Calculated properties

Task: estimate the HSE06 on r²SCAN geometries result for a Ga atom (bonded to 5 O; 3.51 Å from the defect) at interstitial H (charge -1; as H on metal; nearest metals In at 1.8 Å, In at 1.9 Å, Zn at 2.7 Å, Zn at 3.0 Å and In at 3.2 Å) in amorphous indium gallium zinc oxide with an atomic ratio of In:Ga:Zn = 2:1:1 (remark: such values missed their lab check; a learned potential made the glass; usually not the lowest form at this charge).
Answer: gallium-71 quadrupolar coupling C_Q -11.4 MHz

Task: estimate the harmonic transition-state theory on r²SCAN+rVV10//rev-vdW-DF2 result for the reaction MoO2(acac)2* → MoO2(CH3C(O)CHC(CH2)O)(acac)* + H* on Mo(321) precovered with 9.0 NH per nm² (1.67 nm² cell, acac: acetylacetonate) (remark: the same calculation in rev-vdW-DF2 missed its lab check on clean surfaces' barriers; the layer rearranges into a higher form than its reference, and a lower one may exist; the search may have missed a lower arrangement of the layer; may be too fast, as any rise to the separated fragments isn't counted).
Answer: log₁₀ of the forward rate constant kf (s⁻¹) at 200 °C 7.9, log₁₀ of the forward rate constant kf (s⁻¹) at 300 °C 8.9, log₁₀ of the forward rate constant kf (s⁻¹) at 400 °C 9.5 and log10 of the reactive sticking coefficient at 300 °C, neglecting site blocking by the layer 0.0